Calculated properties

Calculations on As-site Sn (Sn(As)) in Al2SbAs in P-4m2 (chemically ordered alloy) with DD-RSH-CAM yield a nearest-neighbor Sn-Al distance (charge state +1) of 2.67 angstrom, a Sn displacement from the ideal lattice site, charge state +1 of 0.05 angstrom, a nearest-neighbor Sn-Al distance (charge state 0) of 2.61 angstrom and a Sn displacement from the ideal lattice site, charge state 0 of 0.10 angstrom.